First-principles data

Q: What does DFT-r2SCAN give for LiCd2InS4 in #8?
A: The V/N is 24 Å³ per atom.

Task: estimate the DFT-r2SCAN result for the (010) surface plane of CaZr2N3 in #62.
Answer: work function φ 2.0 eV

Task: estimate the band alignment in G0W0 (on r²SCAN's bands) result for the (001) surface plane of HfGeO4 in #88.
Answer: ionization energy (G0W0) 9.38 eV, E_vac − E_CBM (G_0W_0) 2.51 eV, G0W0 driving force for photocatalytic hydrogen evolution at pH 7 1.52 eV, E(O2/H2O) − E_VBM (G0W0, pH 7) 4.12 eV and limiting driving force for water splitting at pH 7 on the most stable surface (G0W0) 1.52 eV

Q: What does DFT-r2SCAN give for the (20-1) surface plane of Tm13In2 in #12?
A: The surface energy γ is 1.1 J/m2.

Q: What does DFT-r2SCAN give for ZrNb3N4 in P-6m2?
A: The modulus of elasticity in shear is 191 GPa and the elastic modulus is 474 GPa.

Q: What does DFT-r2SCAN give for the (10-10) surface plane of Gd6FeSb2 in #189?
A: The surface energy γ is 0.9 J/m2.

Q: What does DFT-r2SCAN give for Co_i in L13 Pt3Cu?
A: The Co–host binding energy for a single guest atom is -2.73 eV, the V(host + one Co atom) − V(host) is 14.0 Å^3 and the net spin moment change of the simulation cell after inserting one cobalt atom is 3.33 μB.

Q: What does DFT-r2SCAN give for the (001) surface plane of Mg2Zr in #139?
A: The surface energy γ is 0.8 J/m2.